First-principles data

formula	space group	case	method	result
MgCr2Te4	Fd-3m, no. 227	-	r2SCAN meta-GGA	largest local moment 3.19 μB; μ_0M_s 0.36 T; energetic preference for ferromagnetism over the lowest-lying alternative ordering 18 meV per magnetic atom
ZrGeO3	R-3	-	AMSET without the carriers' screening of phonons (r2SCAN's bands fitted to HSE06's, with spin-orbit coupling)	1/τ_POP (holes, pure crystal, 600 K) 237.7 per ps
SnSb2Te3	P-3m1, no. 164	-	Boltzmann equation in r2SCAN+rVV10	mean relative phonon linewidth at 300 K (BTE, r2SCAN) 2.54 %
La4AgTe3	P2/c, no. 13	(10-1) surface	r2SCAN+rVV10	specific surface energy 0.65 J/m²
BiSc2O2	I4/mmm, no. 139	(103) surface	r2SCAN+rVV10	specific surface energy 0.98 J/m²
Sr3Sc2Ge3O12 garnet	-	-	HSE06 hybrid DFT	calculated direct band gap 5.24 eV
In7AlAs8	F-43m	-	strained cells' stresses (r2SCAN+rVV10)	longitudinal modulus used as AMSET input 102 GPa
LaHI2	P63/mmc	(0001) surface	r2SCAN+rVV10	ionization potential (IP) 6.68 eV